Crystal, Space group, System, Functional, Formation energy E_f [eV]
ordered MgPb₂S₂.₅Se₀.₅, No. 25, "neutral Pb-on-Mg antisite (next to 4 S and 2 Se), 24-atom cell, from the pure elements", r2SCAN meta-GGA, 1.86